With r2SCAN with semicore states, we obtain for an In atom (bonded to 4 O at 2.04 to 2.14 Å) in InGaZnO4 (amorphous, low density, 4.75 g/cm³) (defect-free, melt-quenched sample 4) (remark: such values missed their lab check, which had only other elements; a learned potential made the glass) a quadrupole coupling C_Q of ¹¹⁵In of 218 MHz.